First-principles data

r²SCAN+rVV10 predicts that chromium antimony trisulfide in P2$_{1}$/m has an energy above the hull (EAH) of 83 meV atom⁻¹, a cohesive energy of 3.78 eV/atom, a theoretical density of 4.22 g/cc and a formation energy E$_{f}$ calculated with spin–orbit coupling (SOC) of -0.624 eV/atom. DFT (r2SCAN) predicts that the (11-20) surface of GaAlN2 in P3m1 (ending in GaAlN2 over GaAlN2) has a perpendicular relaxation of the outermost gallium atoms away from the slab's central plane of -0.17 angstrom and a perpendicular relaxation of the outermost aluminum atoms away from the slab's central plane of -0.22 angstrom.